Calculated properties

At the r2SCAN+rVV10 + harmonic transition-state theory on rescaled r2SCAN geometries and vibrations level, diffusion of interstitial F in hexagonal tantalum mononitride (P-62m) (F displacing N from its site, fast direction (near-isotropic), HF and H2 each at 1 bar, dilute, no compound formed) (remark: not checked against measurements; a lower path may have been missed) shows a log₁₀ of the permeability Φ (atoms m⁻¹ s⁻¹) at 100 °C of -64.6, a log₁₀ of the permeability Φ (atoms m⁻¹ s⁻¹) at 400 °C of -27.8 and a log₁₀ of the permeability Φ (atoms m⁻¹ s⁻¹) at 800 °C of -10.7. According to RPBE + harmonic transition-state theory on rescaled r2SCAN geometries and vibrations, diffusion of interstitial F in tetragonal tungsten disilicide (I4/mmm) (along the fastest axis, parallel to the (001) plane, HF and H2 partial pressures of 1 bar each, dilute-solution approximation, compound formation neglected) (remark: not checked against measurements) has a log₁₀ of the permeability Φ (atoms m⁻¹ s⁻¹) at 100 °C of -64.6, a log₁₀ of the permeability Φ (atoms m⁻¹ s⁻¹) at 400 °C of -27.9 and a log₁₀ of the permeability Φ (atoms m⁻¹ s⁻¹) at 800 °C of -10.8. At the r2SCAN+rVV10 + harmonic transition-state theory on rescaled r2SCAN geometries and vibrations level, diffusion of interstitial B in cubic platinum dialuminide (Fm-3m) (lowest-energy state has B occupying a Pt site with that Pt displaced, partial pressures of B2H6 and H2 both 1 bar, assuming dilute solution and no compound) (remark: not checked against measurements; the lowest interstitial has a host atom off its site, which may take a high barrier to reach; in the undisturbed crystal it would dissolve less, bind to vacancies much more strongly and perhaps move faster; reaching this path from the most stable site may cost more) shows a log₁₀ of the permeability Φ (atoms m⁻¹ s⁻¹) at 100 °C of -8.7 and a log₁₀ of the permeability Φ (atoms m⁻¹ s⁻¹) at 400 °C of 7.8. According to PBEsol + harmonic transition-state theory on rescaled r2SCAN geometries and vibrations, diffusion of interstitial P in cubic scandium trialuminide (Pm-3m) (P_P2 = 1 bar, hypothetical dilute solution with compound formation suppressed) (remark: not checked against measurements) has a log₁₀ of the permeability Φ (atoms m⁻¹ s⁻¹) at 400 °C of -0.2. According to PBEsol + harmonic transition-state theory on rescaled r2SCAN geometries and vibrations, Ar migration by the interstitial mechanism in ZrN (Fm-3m) (at rest Ar takes a site of N and pushes that atom out, under 1 bar of Ar, as if the solution stayed dilute and no compound formed) (remark: not checked against measurements; the small cell strains the interstitial, raising its energy; the small cell strains the saddle, raising its energy; one saddle of the network is mostly a move of host atoms, with an assumed prefactor) has a log₁₀ of the permeability Φ (atoms m⁻¹ s⁻¹) at 100 °C of -171.1, a log₁₀ of the permeability Φ (atoms m⁻¹ s⁻¹) at 400 °C of -88.0 and a log₁₀ of the permeability Φ (atoms m⁻¹ s⁻¹) at 800 °C of -49.5. According to PBEsol + harmonic transition-state theory on rescaled r2SCAN geometries and vibrations, diffusion of interstitial Br in orthorhombic titanium disilicide (Cmcm) (in its stable configuration Br displaces Si and occupies its site, along [001], where diffusion is fastest, Br2 pressure of 1 bar, dilute limit assumed, compound formation neglected) (remark: not checked against measurements; the lowest interstitial has a host atom off its site, which may take a high barrier to reach; the small cell strains the saddle, raising its energy; one hop wasn't confirmed by a DFT saddle, so a barrier may be higher; a lower path may have been missed; reaching this path from the most stable site may cost more) has a log₁₀ of the permeability Φ (atoms m⁻¹ s⁻¹) at 100 °C of -99.2, a log₁₀ of the permeability Φ (atoms m⁻¹ s⁻¹) at 400 °C of -47.1 and a log₁₀ of the permeability Φ (atoms m⁻¹ s⁻¹) at 800 °C of -22.9. At the RPBE + harmonic transition-state theory on rescaled r2SCAN geometries and vibrations level, F migration by the interstitial mechanism in Pd (Fm-3m) (under 1 bar each of HF and H2, as if the solution stayed dilute and no compound formed) (remark: not checked against measurements; run without spin, though r2SCAN would give the crystal moments) shows a log₁₀ of the permeability Φ (atoms m⁻¹ s⁻¹) at 100 °C of -38.6, a log₁₀ of the permeability Φ (atoms m⁻¹ s⁻¹) at 400 °C of -13.2 and a log₁₀ of the permeability Φ (atoms m⁻¹ s⁻¹) at 800 °C of -1.3. According to r2SCAN + harmonic transition-state theory, P migration by the interstitial mechanism in NiSi (Pnma) (at rest P takes a site of Si and pushes that atom out, in the fastest direction, along [010], under 1 bar each of PH3 and H2, as if the solution stayed dilute and no compound formed) (remark: not checked against measurements; the lowest interstitial has a host atom off its site, which may take a high barrier to reach; in the undisturbed crystal it would dissolve less, bind to vacancies much more strongly and perhaps move faster; one saddle of the network is mostly a move of host atoms, with an assumed prefactor; reaching this path from the most stable site may cost more) has a log₁₀ of the permeability Φ (atoms m⁻¹ s⁻¹) at 100 °C of -36.0, a log₁₀ of the permeability Φ (atoms m⁻¹ s⁻¹) at 400 °C of -9.9 and a log₁₀ of the permeability Φ (atoms m⁻¹ s⁻¹) at 800 °C of 2.4. At the r2SCAN + harmonic transition-state theory level, diffusion of interstitial F in cubic cobalt disilicide (Fm-3m) (P_F2 = 1 bar, hypothetical dilute solution with compound formation suppressed) (remark: not checked against measurements; reaching this path from the most stable site may cost more; beyond the dilute limit, so only a formal value) shows a log₁₀ of the permeability Φ (atoms m⁻¹ s⁻¹) at 100 °C of 5.8, a log₁₀ of the permeability Φ (atoms m⁻¹ s⁻¹) at 400 °C of 11.5 and a log₁₀ of the permeability Φ (atoms m⁻¹ s⁻¹) at 800 °C of 14.2. At the r2SCAN + harmonic transition-state theory level, diffusion of interstitial B in cubic tantalum metal (Im-3m) (B2H6/H2 atmosphere at 1 bar per gas, treated as a dilute solid solution with no compound precipitation) (remark: this method missed its lab check on diffusivities; beyond the dilute limit, so only a formal value) shows a log₁₀ of the permeability Φ (atoms m⁻¹ s⁻¹) at 100 °C of 15.9, a log₁₀ of the permeability Φ (atoms m⁻¹ s⁻¹) at 400 °C of 21.2 and a log₁₀ of the permeability Φ (atoms m⁻¹ s⁻¹) at 800 °C of 23.7. At the PBEsol + harmonic transition-state theory on rescaled r2SCAN geometries and vibrations level, diffusion of interstitial iodine in RhAl (#221) (p(I2) = 1 bar, dilute-solution approximation, compound formation neglected) (remark: not checked against measurements; the small cell strains the interstitial, raising its energy; the small cell strains the saddle, raising its energy) shows a log₁₀ of the permeability Φ (atoms m⁻¹ s⁻¹) at 100 °C of -148.6, a log₁₀ of the permeability Φ (atoms m⁻¹ s⁻¹) at 400 °C of -74.7 and a log₁₀ of the permeability Φ (atoms m⁻¹ s⁻¹) at 800 °C of -40.4. At the PBEsol + harmonic transition-state theory on rescaled r2SCAN geometries and vibrations level, N migration by the interstitial mechanism in Re (P63/mmc) (in the fastest direction, along [001], under 1 bar each of NH3 and H2, as if the solution stayed dilute and no compound formed) (remark: the same calculation in r2SCAN missed its lab check on diffusivities) shows a log₁₀ of the permeability Φ (atoms m⁻¹ s⁻¹) at 100 °C of -15.4, a log₁₀ of the permeability Φ (atoms m⁻¹ s⁻¹) at 400 °C of 2.4 and a log₁₀ of the permeability Φ (atoms m⁻¹ s⁻¹) at 800 °C of 10.9.